{"formula": "TaRhB2", "sg": "Pnma", "xc": "DFT-r2SCAN", "Ta 5d PDOS per atom integrated over occupied states": 3.8, "centroid of the occupied Ta 5d PDOS (E_F = 0) [eV]": -3.79, "Rh 4d PDOS per atom integrated over occupied states": 8.1, "centroid of the occupied Rh 4d PDOS (E_F = 0) [eV]": -3.63, "B 2p PDOS per atom integrated over occupied states": 2.5, "centroid of the occupied B 2p PDOS (E_F = 0) [eV]": -5.22}
{"formula": "hexagonal Ba4Nb3O12", "sg": "No. 186", "xc": "DFT-r2SCAN", "Ba 5p PDOS per atom integrated over occupied states": 5.9, "centroid of the occupied Ba 5p PDOS (E_F = 0) [eV]": -10.27, "Nb 4d PDOS per atom integrated over occupied states": 2.6, "centroid of the occupied Nb 4d PDOS (E_F = 0) [eV]": -3.11, "O 2p PDOS per atom integrated over occupied states": 5.0, "centroid of the occupied O 2p PDOS (E_F = 0) [eV]": -1.71}
{"formula": "monoclinic CsMn(PO4)2", "sg": "No. 12", "xc": "r²SCAN+U", "Cs 5p PDOS per atom integrated over occupied states": 6.0, "Cs 5p-band center vs. VBM (occupied states) [eV]": -5.36, "Mn 3d PDOS per atom integrated over occupied states": 4.7, "Mn 3d-band center vs. VBM (occupied states) [eV]": -4.17, "P 3p PDOS per atom integrated over occupied states": 1.0, "P 3p-band center vs. VBM (occupied states) [eV]": -4.86}
{"formula": "ErPtGe", "sg": "Pnma", "xc": "DFT-r2SCAN", "Ge 4p PDOS per atom integrated over occupied states": 3.0, "centroid of the occupied Ge 4p PDOS (E_F = 0) [eV]": -3.45}
{"formula": "hexagonal LaIr3Ga2", "sg": "No. 191", "xc": "DFT-r2SCAN", "La 5d PDOS per atom integrated over occupied states": 2.0, "centroid of the occupied La 5d PDOS (E_F = 0) [eV]": -2.85, "La 4f PDOS per atom integrated over occupied states": 0.2, "centroid of the occupied La 4f PDOS (E_F = 0) [eV]": -1.90, "Ir 5d PDOS per atom integrated over occupied states": 8.0, "centroid of the occupied Ir 5d PDOS (E_F = 0) [eV]": -2.60}
{"formula": "K2MnCr2Te6", "sg": "C2/m", "xc": "r²SCAN+rVV10", "Te 5s PDOS per atom integrated over occupied states": 1.8, "centroid of the occupied Te 5s PDOS (E_F = 0) [eV]": -11.22, "Te 5p PDOS per atom integrated over occupied states": 4.6, "centroid of the occupied Te 5p PDOS (E_F = 0) [eV]": -2.79}
{"formula": "tetragonal Y2Ir4InSi3", "sg": "No. 115", "xc": "DFT-r2SCAN", "Y 4d PDOS per atom integrated over occupied states": 2.0, "centroid of the occupied Y 4d PDOS (E_F = 0) [eV]": -2.94, "Ir 5d PDOS per atom integrated over occupied states": 8.1, "centroid of the occupied Ir 5d PDOS (E_F = 0) [eV]": -3.22, "In 5s PDOS per atom integrated over occupied states": 1.1, "centroid of the occupied In 5s PDOS (E_F = 0) [eV]": -6.83}
{"formula": "tetragonal Ca2CoAgN", "sg": "No. 123", "xc": "DFT-r2SCAN", "Co 3d PDOS per atom integrated over occupied states": 7.7, "centroid of the occupied Co 3d PDOS (E_F = 0) [eV]": -2.36, "Ag 4d PDOS per atom integrated over occupied states": 9.9, "centroid of the occupied Ag 4d PDOS (E_F = 0) [eV]": -5.27, "N 2p PDOS per atom integrated over occupied states": 4.5, "centroid of the occupied N 2p PDOS (E_F = 0) [eV]": -4.46}
{"formula": "orthorhombic NiTeS", "sg": "No. 31", "xc": "DFT-r2SCAN", "Ni 3d PDOS per atom integrated over occupied states": 8.7, "Ni 3d-band center vs. VBM (occupied states) [eV]": -2.81, "Te 5s PDOS per atom integrated over occupied states": 1.9, "Te 5s-band center vs. VBM (occupied states) [eV]": -12.17, "Te 5p PDOS per atom integrated over occupied states": 4.1, "Te 5p-band center vs. VBM (occupied states) [eV]": -4.21}
{"formula": "hexagonal Ce3MnBi5", "sg": "No. 193", "xc": "r²SCAN+rVV10", "Ce 5d PDOS per atom integrated over occupied states": 2.2, "Ce 4f PDOS per atom integrated over occupied states": 1.2, "centroid of the occupied Ce 4f PDOS (E_F = 0) [eV]": -0.41, "Mn 3d PDOS per atom integrated over occupied states": 5.5, "centroid of the occupied Mn 3d PDOS (E_F = 0) [eV]": -3.41, "Bi 6s PDOS per atom integrated over occupied states": 1.7}
{"formula": "orthorhombic MoRu3", "sg": "No. 59", "xc": "DFT-r2SCAN", "Mo 4d PDOS per atom integrated over occupied states": 5.1, "centroid of the occupied Mo 4d PDOS (E_F = 0) [eV]": -2.92, "Ru 4d PDOS per atom integrated over occupied states": 7.2, "centroid of the occupied Ru 4d PDOS (E_F = 0) [eV]": -2.93}
{"formula": "rokühnite (FeCl2·2H2O)", "xc": "r²SCAN+U+rVV10", "Cl 3p PDOS per atom integrated over occupied states": 5.6, "Cl 3p-band center vs. VBM (occupied states) [eV]": -2.69}
{"formula": "tetragonal Nb5VMo4", "sg": "No. 123", "xc": "DFT-r2SCAN", "Nb 4d PDOS per atom integrated over occupied states": 4.2, "centroid of the occupied Nb 4d PDOS (E_F = 0) [eV]": -2.07, "V 3d PDOS per atom integrated over occupied states": 3.8, "centroid of the occupied V 3d PDOS (E_F = 0) [eV]": -1.45, "Mo 4d PDOS per atom integrated over occupied states": 5.3, "centroid of the occupied Mo 4d PDOS (E_F = 0) [eV]": -2.02}
{"formula": "BaHgZnF6", "sg": "P312", "xc": "DFT-r2SCAN", "Ba 5p PDOS per atom integrated over occupied states": 6.0, "Ba 5p-band center vs. VBM (occupied states) [eV]": -9.46, "Hg 5d PDOS per atom integrated over occupied states": 9.9, "Hg 5d-band center vs. VBM (occupied states) [eV]": -3.65, "Zn 3d PDOS per atom integrated over occupied states": 10, "Zn 3d-band center vs. VBM (occupied states) [eV]": -2.66}
{"formula": "rhombohedral YGa3", "sg": "No. 166", "xc": "DFT-r2SCAN", "Y 4d PDOS per atom integrated over occupied states": 2.3, "centroid of the occupied Y 4d PDOS (E_F = 0) [eV]": -2.50, "Ga 4s PDOS per atom integrated over occupied states": 1.1, "centroid of the occupied Ga 4s PDOS (E_F = 0) [eV]": -6.19, "Ga 4p PDOS per atom integrated over occupied states": 2.0, "centroid of the occupied Ga 4p PDOS (E_F = 0) [eV]": -3.41}
{"formula": "monoclinic Y2Sc", "sg": "No. 12", "xc": "DFT-r2SCAN", "Y 4d PDOS per atom integrated over occupied states": 2.1, "centroid of the occupied Y 4d PDOS (E_F = 0) [eV]": -0.98, "Sc 3d PDOS per atom integrated over occupied states": 1.7, "centroid of the occupied Sc 3d PDOS (E_F = 0) [eV]": -0.76}
{"formula": "orthorhombic Ba3Au9Sn2", "sg": "No. 71", "xc": "DFT-r2SCAN", "Ba 5p PDOS per atom integrated over occupied states": 6.0, "centroid of the occupied Ba 5p PDOS (E_F = 0) [eV]": -13.57, "Au 5d PDOS per atom integrated over occupied states": 9.8, "centroid of the occupied Au 5d PDOS (E_F = 0) [eV]": -4.27, "Sn 5s PDOS per atom integrated over occupied states": 1.8, "centroid of the occupied Sn 5s PDOS (E_F = 0) [eV]": -7.07}
{"formula": "Lu3Ir2Hg", "sg": "P4/mmm", "xc": "DFT-r2SCAN", "Lu 5d PDOS per atom integrated over occupied states": 2.3, "centroid of the occupied Lu 5d PDOS (E_F = 0) [eV]": -2.98, "Lu 4f PDOS per atom integrated over occupied states": 14, "centroid of the occupied Lu 4f PDOS (E_F = 0) [eV]": -4.86, "Ir 5d PDOS per atom integrated over occupied states": 8.0, "centroid of the occupied Ir 5d PDOS (E_F = 0) [eV]": -2.92}
{"formula": "monoclinic PaReAl2", "sg": "No. 11", "xc": "DFT-r2SCAN", "Pa 6d PDOS per atom integrated over occupied states": 3.3, "centroid of the occupied Pa 6d PDOS (E_F = 0) [eV]": -3.19, "Pa 5f PDOS per atom integrated over occupied states": 1.7, "centroid of the occupied Pa 5f PDOS (E_F = 0) [eV]": -1.38, "Re 5d PDOS per atom integrated over occupied states": 6.1, "centroid of the occupied Re 5d PDOS (E_F = 0) [eV]": -2.52}
{"formula": "Ti8Co2PdSb4", "sg": "I-42m", "xc": "DFT-r2SCAN", "Ti 3d PDOS per atom integrated over occupied states": 3.0, "centroid of the occupied Ti 3d PDOS (E_F = 0) [eV]": -1.79, "Co 3d PDOS per atom integrated over occupied states": 7.8, "centroid of the occupied Co 3d PDOS (E_F = 0) [eV]": -2.33, "Pd 4d PDOS per atom integrated over occupied states": 9.4, "centroid of the occupied Pd 4d PDOS (E_F = 0) [eV]": -3.47}
{"formula": "tetragonal Zr2Pt9Sn", "sg": "No. 123", "xc": "DFT-r2SCAN", "Zr 4d PDOS per atom integrated over occupied states": 2.9, "centroid of the occupied Zr 4d PDOS (E_F = 0) [eV]": -3.99, "Pt 5d PDOS per atom integrated over occupied states": 9.0, "centroid of the occupied Pt 5d PDOS (E_F = 0) [eV]": -3.69, "Sn 5s PDOS per atom integrated over occupied states": 1.4, "centroid of the occupied Sn 5s PDOS (E_F = 0) [eV]": -8.36}
{"formula": "rhombohedral Fr3Co2Br8", "sg": "No. 166", "xc": "r²SCAN+U+rVV10", "Co 3d PDOS per atom integrated over occupied states": 7.3, "centroid of the occupied Co 3d PDOS (E_F = 0) [eV]": -3.11, "Br 4p PDOS per atom integrated over occupied states": 5.6, "centroid of the occupied Br 4p PDOS (E_F = 0) [eV]": -1.34}
{"formula": "tetragonal ScNiAl5", "sg": "No. 123", "xc": "DFT-r2SCAN", "Sc 3d PDOS per atom integrated over occupied states": 2.2, "centroid of the occupied Sc 3d PDOS (E_F = 0) [eV]": -2.32, "Ni 3d PDOS per atom integrated over occupied states": 8.9, "centroid of the occupied Ni 3d PDOS (E_F = 0) [eV]": -2.99, "Al 3p PDOS per atom integrated over occupied states": 2.2, "centroid of the occupied Al 3p PDOS (E_F = 0) [eV]": -3.88}
{"formula": "monoclinic BaNbS4", "sg": "No. 15", "xc": "r²SCAN+rVV10", "Ba 5p PDOS per atom integrated over occupied states": 6.0, "centroid of the occupied Ba 5p PDOS (E_F = 0) [eV]": -13.21, "Nb 4d PDOS per atom integrated over occupied states": 4.0, "S 3p PDOS per atom integrated over occupied states": 4.6, "centroid of the occupied S 3p PDOS (E_F = 0) [eV]": -3.49}
{"formula": "HfMnZn17", "sg": "R3m", "xc": "DFT-r2SCAN", "Hf 5d PDOS per atom integrated over occupied states": 4.0, "centroid of the occupied Hf 5d PDOS (E_F = 0) [eV]": -2.11, "Mn 3d PDOS per atom integrated over occupied states": 5.6, "centroid of the occupied Mn 3d PDOS (E_F = 0) [eV]": -3.60, "Zn 3d PDOS per atom integrated over occupied states": 10, "centroid of the occupied Zn 3d PDOS (E_F = 0) [eV]": -8.02}
{"formula": "Ti6Ni7Zn16", "sg": "Fm-3m", "xc": "DFT-r2SCAN", "Ti 3d PDOS per atom integrated over occupied states": 3.1, "centroid of the occupied Ti 3d PDOS (E_F = 0) [eV]": -1.38, "Ni 3d PDOS per atom integrated over occupied states": 9.0, "centroid of the occupied Ni 3d PDOS (E_F = 0) [eV]": -1.86, "Zn 3d PDOS per atom integrated over occupied states": 10, "centroid of the occupied Zn 3d PDOS (E_F = 0) [eV]": -7.41}
{"formula": "Hf2Fe", "sg": "I4/mcm", "xc": "DFT-r2SCAN", "Hf 5d PDOS per atom integrated over occupied states": 3.1, "centroid of the occupied Hf 5d PDOS (E_F = 0) [eV]": -1.77, "Fe 3d PDOS per atom integrated over occupied states": 6.9, "centroid of the occupied Fe 3d PDOS (E_F = 0) [eV]": -1.65}
{"formula": "monoclinic ZrTi2NiPd3As4", "sg": "No. 6", "xc": "DFT-r2SCAN", "Pd 4d PDOS per atom integrated over occupied states": 9.1, "centroid of the occupied Pd 4d PDOS (E_F = 0) [eV]": -3.92, "As 4s PDOS per atom integrated over occupied states": 1.6, "centroid of the occupied As 4s PDOS (E_F = 0) [eV]": -12.10, "As 4p PDOS per atom integrated over occupied states": 3.8, "centroid of the occupied As 4p PDOS (E_F = 0) [eV]": -4.22}
{"formula": "monoclinic NaTlP2O6", "sg": "No. 15", "xc": "DFT-r2SCAN", "Tl 6s PDOS per atom integrated over occupied states": 1.9, "Tl 6s-band center vs. VBM (occupied states) [eV]": -2.08, "Tl 6p PDOS per atom integrated over occupied states": 0.5, "Tl 6p-band center vs. VBM (occupied states) [eV]": -3.77, "P 3p PDOS per atom integrated over occupied states": 1.2, "P 3p-band center vs. VBM (occupied states) [eV]": -5.99}
{"formula": "tetragonal Mg3NbPd4", "sg": "No. 123", "xc": "DFT-r2SCAN", "Nb 4d PDOS per atom integrated over occupied states": 4.2, "centroid of the occupied Nb 4d PDOS (E_F = 0) [eV]": -2.19, "Pd 4d PDOS per atom integrated over occupied states": 9.5, "centroid of the occupied Pd 4d PDOS (E_F = 0) [eV]": -3.45}
{"formula": "Mg3Au3Ga8", "sg": "Immm", "xc": "DFT-r2SCAN", "Au 5d PDOS per atom integrated over occupied states": 9.6, "centroid of the occupied Au 5d PDOS (E_F = 0) [eV]": -5.57, "Ga 4s PDOS per atom integrated over occupied states": 1.1, "centroid of the occupied Ga 4s PDOS (E_F = 0) [eV]": -6.90, "Ga 4p PDOS per atom integrated over occupied states": 2.5, "centroid of the occupied Ga 4p PDOS (E_F = 0) [eV]": -3.91}
{"formula": "tetragonal LaIr2SnP", "sg": "No. 129", "xc": "DFT-r2SCAN", "Sn 5s PDOS per atom integrated over occupied states": 1.3, "centroid of the occupied Sn 5s PDOS (E_F = 0) [eV]": -8.20, "Sn 5p PDOS per atom integrated over occupied states": 2.7, "centroid of the occupied Sn 5p PDOS (E_F = 0) [eV]": -4.03, "P 3p PDOS per atom integrated over occupied states": 3.4, "centroid of the occupied P 3p PDOS (E_F = 0) [eV]": -5.48}